Calculated properties

harmonic transition-state theory on RPBE//rev-vdW-DF2 run on SiF₂(ads) → SiF(ads) + F(ads) on the Mo(321) surface finished: log10 k_f(200 °C) in s⁻¹ = 11.6, log10 k_f(300 °C) in s⁻¹ = 11.9, log10 k_f(400 °C) in s⁻¹ = 12.0, common logarithm of the rate constant of the back reaction in s⁻¹ per site, at 300 °C and unit coverages = 3.3, log10 of the reactive sticking coefficient at 300 °C = 0.0
harmonic transition-state theory on optB88-vdW//rev-vdW-DF2 run on the reaction Ru(CH2CHCH2)2(cod)* + O* → Ru(cyclo[CCH2CH2CHCHCH2CH2CH])(CH2CHCH2)2* + OH* on Ru(0001), cod: 1,5-cyclooctadiene (remark: the same calculation in rev-vdW-DF2 missed its lab check on barriers) finished: log10 of the forward rate constant in site⁻¹ s⁻¹ at 200 °C and unit coverages = -1.0, log10 of the forward rate constant in site⁻¹ s⁻¹ at 300 °C and unit coverages = 1.4, log10 of the forward rate constant in site⁻¹ s⁻¹ at 400 °C and unit coverages = 3.2, common logarithm of the rate constant of the back reaction in s⁻¹ per site, at 300 °C and unit coverages = -11.4
harmonic transition-state theory on rev-vdW-DF2 run on the reaction HCOOH* + F* → HCOO* + HF* on Ir(111) precovered with 11.6 F per nm², 1.03 nm² cell (remark: this method missed its lab check on clean surfaces' barriers; only an estimate, as no saddle converged; may be too fast, as any rise to the separated fragments isn't counted) finished: log10 of the forward rate constant in site⁻¹ s⁻¹ at 200 °C and unit coverages = 7.8, log10 of the forward rate constant in site⁻¹ s⁻¹ at 300 °C and unit coverages = 8.9, log10 of the forward rate constant in site⁻¹ s⁻¹ at 400 °C and unit coverages = 9.6
harmonic transition-state theory on rev-vdW-DF2 run on Rh(CH₂CHCH₂)₃* + H* → Rh(CH₂CHCH₂)₂* + CH₃CHCH₂* on Rh(211) (remark: this method missed its lab check on barriers; the saddle is only one stage's, and another may be higher; DFT didn't follow the whole path) finished: log10 of the forward rate constant in site⁻¹ s⁻¹ at 200 °C and unit coverages = 0.9, log10 of the forward rate constant in site⁻¹ s⁻¹ at 300 °C and unit coverages = 2.9, log10 of the forward rate constant in site⁻¹ s⁻¹ at 400 °C and unit coverages = 4.3, common logarithm of the rate constant of the back reaction in s⁻¹ per site, at 300 °C and unit coverages = -3.9